First-principles data

When cubic ordered AgTa₀.₇₅Nb₀.₂₅O₃ (Im3̄m, #229) is calculated with HSE (remark: doubtful: the cell and its end members may not have kept one structure), the ΔH_mix relative to AgTaO₃ (Pm3̄m) and AgNbO₃ (Pm3̄m) is 0.265 meV/atom. We ran r2SCAN+rVV10 on tetragonal ordered AgTa₀.₅Nb₀.₅O₃ (P4/mmm, #123) and found that its ΔH_mix relative to AgTaO₃ (Pm3̄m) and AgNbO₃ (Pm3̄m) is 0.340 meV/atom.